Computed values

DFT-r2SCAN run on PtMgLa [P6̄2m, no. 189] finished: Re(ε) at 633 nm = -7.8, imaginary dielectric function ε_2(633 nm) = 17